Computed values

the reaction Ni(tmeda)Cl2* → Ni(tmeda)Cl* + Cl* on Al/Ni-terminated NiAl(110) precovered with 5.5 C2H5 per nm² (1.64 nm² cell, tmeda: tetramethylethylenediamine) was studied in harmonic transition-state theory on rev-vdW-DF2 (remark: this method missed its lab check on clean surfaces' barriers; the layer has a lower arrangement that the search missed; the saddle has no imaginary mode on a rigid slab; the layer rearranges into a higher form than its reference, and a lower one may exist; the search may have missed a lower arrangement of the layer; any barrier to entering the layer is left out; may be too fast, as any rise to the separated fragments isn't counted), where its log10 of the reaction probability per collision from the gas (300 °C, if the layer doesn't block it) equals -0.4.